{"formula": "hexagonal BN", "case": "B-on-N antisite next to a Mg-on-B substitution (BN–MgB), at the measured lattice, charge +3, atom: Mg with 3 N at 2.11 to 2.19 Å and 4 B at 2.36 to 2.57 Å, part of the defect", "xc": "PBEsol ΔSCF on r2SCAN geometries", "remark": "such values missed their lab check, which had only other elements; the frozen core may make Mg's shifts 10 to 20% too large; less sure, as charge may have moved towards the hole", "Mg 2p core-level binding energy shift relative to substitutional Mg on the B site in charge state -1 [eV]": 6.87}
{"formula": "N adatom on Re(0001)", "xc": "transition-state theory on r2SCAN+rVV10", "remark": "this method missed its lab check on barriers", "single-path hopping rate in the most favorable direction at 25 °C [s⁻¹]": 1500, "single-path hopping rate in the most favorable direction at 100 °C [s⁻¹]": 140000, "single-path hopping rate in the most favorable direction at 250 °C [s⁻¹]": 2.5e+07, "single-path hopping rate in the most favorable direction at 400 °C [s⁻¹]": 4.5e+08}
{"formula": "α-cristobalite SiO2(101) with 4.9 Q3 silanols (single Si-OH) per nm²", "case": "reaction O-Ni(acac)* + HCOOH → O-Ni(O2CH)* + Hacac (co-reactant's ligand exchange; following O-H* + Ni(acac)2 → O-Ni(acac)* + Hacac; the grafted Ni is bonded to one O and one OH of the surface), 1.63 nm² simulation cell", "xc": "HSE06-D3(BJ)//r2SCAN+rVV10", "remark": "r2SCAN+rVV10 missed its lab check on barriers", "energy barrier measured from the adsorbed state [eV]": 0.99, "E_TS − E(separated reactants) [eV]": -0.17, "reverse barrier from the adsorbed products [eV]": 0.05, "overall energy barrier including desorption (largest rise from any state to a later one) [eV]": 1.94}
{"formula": "gaseous PH2(hmds)", "case": "name: (bis(trimethylsilyl)amino)phosphine", "xc": "binary-encounter-Bethe (BEB) theory on Hartree-Fock orbitals with an ωB97M-V threshold", "remark": "not checked against measurements", "total EI cross section (10 eV) [Å²]": 0.283, "total EI cross section (12 eV) [Å²]": 1.10, "total EI cross section (15 eV) [Å²]": 3.52, "total EI cross section (20 eV) [Å²]": 10.4, "total EI cross section (30 eV) [Å²]": 20.2, "total EI cross section (50 eV) [Å²]": 27.9}
{"formula": "interstitial H in non-crystalline In-Sc oxide of metal ratio In:Sc = 5:1", "xc": "HISS", "remark": "a learned potential made the glass; not checked against measurements; some of its traps are shallow in r2SCAN, and may ionise in a larger cell", "spread (1σ) of the +1/-1 defect transition level over sites [eV]": 0.25, "site-to-site variation (standard deviation) of the +1/-1 level, after any energetically favourable hop at each charge [eV]": 0.28}
{"formula": "unpassivated (110) face of rutile-structured GeO2", "case": "ordered monolayer of the sulfonic acid C18H38O3S (R-SO3H → RSO3* + H*, R = octadecyl, H* on a surface anion), 2.8 molecules per square nanometre, with 1 in the computational cell", "xc": "rev-vdW-DF2", "remark": "this kind of calculation missed its lab check; sensitive to the slab's thickness", "z_max(molecules) − z_max(uncoated surface), excluding H atoms [Å]": 13.9}
{"formula": "a-In–Ga–Zn–O with cation ratio In:Ga:Zn = 3:2:1", "case": "O atom (bonded to 4 In; 3.73 Å from the defect) at interstitial H (charge +1; as a hydroxyl; nearest metals Zn at 2.3 Å, In at 2.4 Å, In at 2.6 Å, In at 2.7 Å and In at 3.5 Å)", "xc": "r²SCAN", "remark": "not checked against measurements; a learned potential made the glass; without the cell's charged background, about 0.2 eV higher per unit of positive charge; with the core hole its sign may differ", "initial-state contribution to the O 1s binding energy shift from the average over O atoms in the defect-free film [eV]": 0.21, "initial-state O 1s core-level shift (CLS) from the same atom's binding energy in the pristine structure [eV]": 0.02}
{"formula": "amorphous indium zinc oxide with an atomic In:Zn ratio of 5:1", "case": "O atom (bonded to 3 In and 1 Zn; 3.01 Å from the defect) at an O vacancy (charge +2; the missing O was bonded to 2 In and 1 Zn; nearest metals Zn at 2.1 Å, In at 2.5 Å, In at 2.5 Å, Zn at 2.6 Å and In at 3.4 Å)", "xc": "r²SCAN", "remark": "such values missed their lab check; a learned potential made the glass", "¹⁷O NMR quadrupolar coupling parameter C_Q [MHz]": 2.99, "quadrupolar asymmetry": 0.46}
{"formula": "hexagonal La2O3", "case": "Ge-on-La substitution next to a N-on-O substitution (GeLa–NO), charge +1, spin 1/2, on the O site with 4 La at a mean 2.39 Å, about C1 symmetry, nucleus: Ge with 3 O at 1.78 to 1.82 Å and 1 N at 1.83 Å, part of the defect, 1.83 Å from the atom with the most spin", "xc": "DD-PBE0 on HSE06 geometries", "remark": "this charge is never the stable one", "e²qQ/h of ⁷³Ge [MHz]": -41.6, "local spin population from Voronoi analysis [electrons]": 0.002}
{"formula": "AlN", "case": "Sc-on-Al substitution next to a Ti-on-Al substitution (ScAl–TiAl), lowest-energy configuration for each charge state", "xc": "DD-r2SCAN", "remark": "not checked against measurements", "relaxation volume for q = -1, E_F at the VBM [Å^3]": 13.8, "trace of the relaxation volume tensor for q = -1, E_F at the CBM [Å^3]": 6.8, "biaxial strain coefficient of the formation energy ((001) plane, tensile strain positive) in charge state -1, Fermi energy at the valence-band maximum [meV/%]": -543, "strain sensitivity of the defect formation energy under [100] uniaxial tensile stress, signed minimum over orientations (q = -1, Fermi level at VBM) [meV/%]": -195, "maximum strain derivative of the defect formation energy over orientations, uniaxial tension along [100], charge state -1, Fermi level at the VBM [meV/%]": -190}
{"formula": "Cr adatom on Al(100)", "xc": "r2SCAN+rVV10", "shortest distance to an Al atom at the transition state of the lowest-barrier hop [Å]": 2.57, "h_TS of the easiest hop (zero at the clean surface's outermost atom) [Å]": 1.92, "absolute value of the Hirshfeld-projected spin moment on the adatom, easiest-hop TS [μB]": 4.61}
{"formula": "Nb4N3", "sg": "I4/mmm", "case": "Ti on Nb's site, the lowest of the inequivalent sites", "xc": "PBEsol on r2SCAN geometries", "remark": "not checked against measurements", "heat of solution of titanium (references: bulk Ti and bulk Nb) [eV]": -1.15}
{"formula": "p(2×2) asymmetric-dimer phase of bare Si(100)", "case": "band of the rock of CH3 bonded to C (mixed with the C-C stretch of CH3 bonded to C; rock of CH3 bonded to N; the lower in wavenumber of 2 such; 3 modes per cell) at the reacting site after the step Hf(NEtMe)4 → Hf(NEtMe)3* + NEtMe*, slab model with a cell area of 1.2 nm²", "xc": "rev-vdW-DF2", "remark": "the product may have lower forms", "intensity-weighted mean harmonic frequency [cm-1]": 1065}
{"formula": "fluorinated (-111) facet of m-ZrO2 carrying 18.0 F per square nanometre", "case": "reaction Zr(NH2)4* → Zr vacancy + Zr(NH2)4(g) at a top Zr atom (originally bonded to 6 F; already out on the surface, 6.4 Å from its lattice site), restructured surface, 1.33 nm² supercell", "xc": "rev-vdW-DF2//r2SCAN+rVV10", "remark": "not checked against measurements; a state may be metastable; includes a rearrangement of the surface; the surface has many rebuilt forms, and lower ones may exist; the surface is metastable, as it has a lower form", "desorption energy of the volatile etch product [eV]": 3.95}
{"formula": "reaction Rh(acac)(cod)* → Rh(cyclo[CH2CH2CHCHCH2CHCHCH])(acac)* + H* on Rh(111) precovered with 7.6 O per nm²", "case": "1.57 nm² cell, acac: acetylacetonate, cod: 1,5-cyclooctadiene", "xc": "r2SCAN+rVV10//rev-vdW-DF2", "remark": "the same calculation in rev-vdW-DF2 missed its lab check on clean surfaces' barriers; the layer has a lower arrangement that the search missed; the layer rearranges into a higher form than its reference, and a lower one may exist; the search may have missed a lower arrangement of the layer; the slab's lower magnetic state isn't used", "E_TS − E(gas-phase reactant) [eV]": -0.61, "TS energy shift, covered minus clean surface, gas-referenced [eV]": 2.05}
{"formula": "W5Si3", "sg": "I4/mcm, tetragonal", "case": "W5Si3-type, (110)[001] shear, other stress components relaxed", "xc": "r²SCAN", "change in volume when sheared to 21% strain [%]": 2.4, "change in volume when sheared to 24.5% strain [%]": 3.1, "change in volume when sheared to 25.5% strain [%]": 3.4, "change in volume when sheared to 26.2% strain [%]": 3.5, "change in volume when sheared to 27.1% strain [%]": 3.8, "change in volume when sheared to 28% strain [%]": 4.9}
{"formula": "NH3 adsorbed on Ir(111) with a precoverage of 7.8 CO nm⁻²", "case": "periodic surface cell of 1.03 square nanometres", "xc": "rev-vdW-DF2", "shortest N–Ir bond length between adsorbate and surface [Å]": 2.19, "r(N–H) within the adsorbate [Å]": 1.02}
{"formula": "a-In–Ga–Zn–O with cation ratio In:Ga:Zn = 1:3:6", "case": "O atom (bonded to 1 In and 2 Ga; 3.49 Å from the defect) at an O vacancy with one H 2.4 Å away (charge -1; as H on metal; the missing O was bonded to 2 In, 1 Ga and 1 Zn; the metals nearest to the vacant site are In at 1.7 Å, Ga at 1.9 Å, Zn at 2.3 Å, In at 2.6 Å and Zn at 3.4 Å)", "xc": "r²SCAN", "remark": "such values missed their lab check; a learned potential made the glass; it may ionize in a larger cell; metals trap two of the electrons, and in HSE06 such forms are almost never as stable as charge +1", "¹⁷O NMR quadrupolar coupling parameter C_Q [MHz]": 4.42, "quadrupolar asymmetry": 0.71}
{"formula": "amorphous InGaZnO4 of low density (5.24 g/cm³)", "case": "O atom (neighbours Ga at 1.81 Å (which has 4 O), Ga at 1.86 Å (4 O), Zn at 2.00 Å (4 O)), defect-free, quenched sample 8, 1 eV broadening, energy scale calibrated to ZnO's measured peak", "xc": "r2SCAN with a full core hole", "remark": "not checked against measurements; a learned potential made the glass", "O K-edge XAS peak cross-section (1st of 2 peaks) [Mb]": 1.13, "O K-edge absorption cross section at the 2nd of 2 peaks [Mb]": 0.84}
{"formula": "V_O near the a-SiO2/β-Ga2O3(-201) interface", "case": "1.7 Å into β-Ga2O3 from interface 2, site bonded to 3 Ga", "xc": "HISS", "remark": "one site in one model; shallow levels aren't counted; a nearby site is lower; a lower state of another sort isn't counted", "stable charge with the Fermi level at the VBM of β-Ga2O3 [e]": 2, "stable charge with the Fermi level at the CBM of β-Ga2O3 [e]": 0.00}
{"formula": "amorphous In-Ga oxide (In:Ga = 1:1)", "case": "O atom (bonded to 1 In and 2 Ga; 2.99 Å from the defect) at an O vacancy (charge 0; the missing O was bonded to 3 Ga; nearest metals Ga at 1.4 Å, Ga at 1.9 Å, Ga at 2.3 Å, In at 3.4 Å and Ga at 3.7 Å)", "xc": "r²SCAN", "remark": "such values missed their lab check; a learned potential made the glass", "¹⁷O NMR quadrupolar coupling parameter C_Q [MHz]": 4.90, "quadrupolar asymmetry": 0.06}
{"formula": "gas-phase formation of SiHI3 and CH4 from SiHI2CH3 and HI by protonolysis", "xc": "PW6B95-D3(BJ)//ωB97X-D3(BJ)", "ΔH of reaction at 298 K [kJ/mol]": -71.0}
{"formula": "RuTi", "sg": "Pm-3m, cubic", "case": "vacancy-mediated K diffusion, Ru-site species + V_Ru pair, chemical-potential range cut off by elemental precipitation or spontaneous vacancies, stability against other compounds not imposed", "xc": "PBEsol on r2SCAN geometries", "remark": "the same calculation in r2SCAN missed its lab check; diffusion in real samples may be far faster", "activation energy of diffusion with equilibrium vacancies, Ru-rich [eV]": 6.21, "activation energy of diffusion with equilibrium vacancies, Ti-rich [eV]": 4.70}
{"formula": "Si2CN4", "sg": "Aea2, orthorhombic", "case": "Zn-on-C substitution (ZnC)", "xc": "DD-RSH-CAM", "nearest-neighbour Zn–N distance, charge state -1 [Å]": 1.78, "zinc displacement from the lattice site in the -1 charge state [Å]": 0.68, "nearest-neighbour Zn–N distance, charge state -2 [Å]": 1.73, "zinc displacement from the lattice site in the -2 charge state [Å]": 0.71, "nearest-neighbour Zn–N distance, charge state -4 [Å]": 1.73, "zinc displacement from the lattice site in the -4 charge state [Å]": 0.72}
{"formula": "amorphous Ga-Zn oxide (Ga:Zn = 5:1)", "case": "O atom (bonded to 2 Ga and 1 Zn at 1.82 to 2.04 Å), defect-free, quenched sample 7", "xc": "LAK on r2SCAN geometries", "remark": "such values missed their lab check; a learned potential made the glass", "¹⁷O NMR quadrupolar coupling parameter C_Q [MHz]": 5.65}
{"formula": "amorphous WO3", "case": "reaction W-O + H2S → W-SH + H-O of one molecule with one W-O bond, at one 2.02 Å bond picked as typical, with the attacked W bonded to 5 O, and the leaving O to 2 W at an angle of 170° to the bond", "xc": "PBE0-D3(BJ) on r2SCAN+rVV10 geometries", "remark": "a learned potential made the glass; its cells are open ones, with large voids; the attacked bond doesn't fully break", "theoretical transition-state band gap at Γ [eV]": 2.95, "theoretical Γ-point band gap of the product supercell [eV]": 3.96}
{"formula": "polar Pca2₁ phase of ZrO2 with 6.25 cat.% Sr and 12.5 cat.% Ta", "case": "fully relaxed, one Zr26Ta4Sr2O64 SQS, uniform switching through the tetragonal P4_2/nmc structure", "xc": "GGA-PBEsol", "remark": "not checked against measurements; the tetragonal structure is distorted", "energy difference between the reversed and initial states at fixed dopant positions [meV per formula unit]": -11.9, "spontaneous polarization P_s (half the switched charge along c) [μC cm⁻²]": 50.6}
{"formula": "C-type Sc2O3", "case": "Zr-on-Sc substitution next to H in an interstitial position (Zr(Sc)–H(i)), charge 0, C1 symmetry, local vibrational mode: the highest of 3", "xc": "HSE06 at r2SCAN's lattice", "harmonic wavenumber for a supercell of 80 lattice sites with single-k-point sampling [cm-1]": 1462}
{"formula": "La on Ti's site in a stack of amorphous HfO2 between TiN(001) electrodes", "case": "site coordinated to 5 N and 1 O, 0.7 Å from the electrode's surface plane at interface 1, 8.6×10¹³ cm⁻²", "xc": "LAK", "remark": "one site in one model; only its sign was checked against measurements", "Δφ_bn (positive if EWF rises) [eV]": -0.08}
{"formula": "single In atom adsorbed at the B step edge (triangular microfacet) of Ru(0001)", "xc": "transition-state theory on RPBE with PBEsol's prefactor", "remark": "the same calculation in r2SCAN+rVV10 missed its lab check on barriers; only a scale, as the barrier is under 3 kT", "terrace diffusion hop rate per path at 25 °C [s⁻¹]": 1.6e+11, "terrace diffusion hop rate per path at 100 °C [s⁻¹]": 2.5e+11, "terrace diffusion hop rate per path at 250 °C [s⁻¹]": 3.9e+11, "terrace diffusion hop rate per path at 400 °C [s⁻¹]": 5.1e+11}
{"formula": "solid Fe(C4H6O2)(CO)4 (C4H6O2 has SMILES C=CC(=O)OC)", "case": "molecular crystal, sp. gr. P21/c, Z(primitive) = 4", "xc": "rev-vdW-DF2", "mean r(Fe–C) [Å]": 1.897, "closest approach of oxygen and hydrogen atoms in different molecules [Å]": 2.35, "closest approach of oxygen and carbon atoms in different molecules [Å]": 3.12, "shortest intermolecular carbon–carbon contact distance [Å]": 3.41, "closest approach of iron and oxygen atoms in different molecules [Å]": 3.81}
{"formula": "rutile TiO2", "sg": "P4_2/mnm, tetragonal", "case": "Co-on-Ti substitution (CoTi), charge -1, S = 2, approximately D2h symmetry", "xc": "r2SCAN on HSE06 geometries", "remark": "the ground state is unsure", "combined contribution of all cobalt atoms to the net spin magnetisation [electrons]": 3.05, "combined contribution of all oxygen atoms to the net spin magnetisation [electrons]": 0.86, "combined contribution of all titanium atoms to the net spin magnetisation [electrons]": 0.08}